InGaZnO$_4$ (amorphous, low density, 5.53 g/cm³), O atom (bonded to 3 In; 2.77 Å from the defect) at an O vacancy holding one H (charge +1; as H on metal; the missing O was bonded to 3 In and 1 Ga; nearest metals Ga at 1.9 Å, In at 2.5 Å, In at 2.5 Å, In at 2.6 Å and Ga at 3.3 Å) by LAK on r2SCAN geometries (remark: such values missed their lab check; a learned potential made the glass) -> quadrupole coupling C_Q of ¹⁷O 3.37 MHz